Computed values

Task: estimate the r2SCAN+rVV10 result for YbOBr (space group P4/nmm) (evaluated at temperature T = 300 K).
Answer: wavenumber below which modes carry 50% of the heat in a polycrystal with 100 nm grains 87 cm-1 and wavenumber below which modes carry 90% of the heat in a polycrystal with 100 nm grains 443 cm-1

Q: What does r2SCAN meta-GGA give for ordered MgSe0.5S0.5 (space group I-42d) (evaluated at temperature T = 300 K)?
A: The wavenumber below which modes carry 50% of the heat in a polycrystal with 100 nm grains is 71 cm-1 and the wavenumber below which modes carry 90% of the heat in a polycrystal with 100 nm grains is 158 cm-1.

Task: estimate the r2SCAN+U+rVV10 result for FeIrBr6 (space group P-31c) (at 600 K).
Answer: wavenumber below which modes carry 50% of the heat in a polycrystal with 100 nm grains 37 cm-1 and wavenumber below which modes carry 90% of the heat in a polycrystal with 100 nm grains 79 cm-1

Q: What does r2SCAN+U give for pseudobrookite Fe2TiO5 (evaluated at temperature T = 600 K)?
A: The wavenumber below which modes carry 50% of the heat in a polycrystal with 100 nm grains is 92 cm-1 and the wavenumber below which modes carry 90% of the heat in a polycrystal with 100 nm grains is 315 cm-1.

Q: What does r2SCAN meta-GGA give for SrPt(BO3)2 (space group R-3) (evaluated at temperature T = 600 K)?
A: The wavenumber below which modes carry 50% of the heat in a polycrystal with 100 nm grains is 80 cm-1 and the wavenumber below which modes carry 90% of the heat in a polycrystal with 100 nm grains is 186 cm-1.

Task: estimate the r2SCAN meta-GGA result for InGaIrO6 (space group P-31c) (evaluated at temperature T = 600 K).
Answer: wavenumber below which modes carry 50% of the heat in a polycrystal with 100 nm grains 72 cm-1 and wavenumber below which modes carry 90% of the heat in a polycrystal with 100 nm grains 176 cm-1

Task: estimate the r2SCAN+rVV10 result for CuBe2GaTe4 (space group I-42m) (evaluated at temperature T = 600 K).
Answer: wavenumber below which modes carry 50% of the heat in a polycrystal with 100 nm grains 60 cm-1 and wavenumber below which modes carry 90% of the heat in a polycrystal with 100 nm grains 115 cm-1

Task: estimate the r2SCAN+U result for CoFeGe2O6 (space group C2/c) (evaluated at temperature T = 600 K).
Answer: wavenumber below which modes carry 50% of the heat in a polycrystal with 100 nm grains 79 cm-1 and wavenumber below which modes carry 90% of the heat in a polycrystal with 100 nm grains 226 cm-1

Q: What does r2SCAN+U give for Sr2MnSbO6 (space group I4/m) (evaluated at temperature T = 600 K)?
A: The wavenumber below which modes carry 50% of the heat in a polycrystal with 100 nm grains is 86 cm-1 and the wavenumber below which modes carry 90% of the heat in a polycrystal with 100 nm grains is 397 cm-1.

Q: What does r2SCAN meta-GGA give for CaLu2O4 (space group Fd-3m) (evaluated at temperature T = 300 K)?
A: The wavenumber below which modes carry 50% of the heat in a polycrystal with 100 nm grains is 66 cm-1 and the wavenumber below which modes carry 90% of the heat in a polycrystal with 100 nm grains is 164 cm-1.

Task: estimate the r2SCAN+U result for Mg2NiF6 (space group P4_2/mnm) (evaluated at temperature T = 600 K).
Answer: wavenumber below which modes carry 50% of the heat in a polycrystal with 100 nm grains 118 cm-1 and wavenumber below which modes carry 90% of the heat in a polycrystal with 100 nm grains 279 cm-1

Q: What does r2SCAN meta-GGA give for RbCr3S3 (space group P6_3/m) (evaluated at temperature T = 300 K)?
A: The wavenumber below which modes carry 50% of the heat in a polycrystal with 100 nm grains is 103 cm-1 and the wavenumber below which modes carry 90% of the heat in a polycrystal with 100 nm grains is 197 cm-1.